Simulation summary

r²SCAN gives CoSc₃Si₃ [C2/m] a n(Sc 3d) per atom summed over filled states of 1.9, a normalized first moment of the occupied Sc 3d projected density of states about EF of -1.90 eV, a n(Co 3d) per atom summed over filled states of 8.0, a normalized first moment of the occupied Co 3d projected density of states about EF of -2.00 eV, a n(Si 3p) per atom summed over filled states of 3.2 and a normalized first moment of the occupied Si 3p projected density of states about EF of -3.16 eV.
r2SCAN+rVV10 predicts that Zr₃SbSe₈ [R3̄m] has a n(Zr 4d) per atom summed over filled states of 2.6, a n(Sb 5s) per atom summed over filled states of 1.7, a normalized first moment of the occupied Sb 5s projected density of states about EF of -9.24 eV, a n(Sb 5p) per atom summed over filled states of 2.5, a n(Se 4p) per atom summed over filled states of 4.5 and a normalized first moment of the occupied Se 4p projected density of states about EF of -2.43 eV.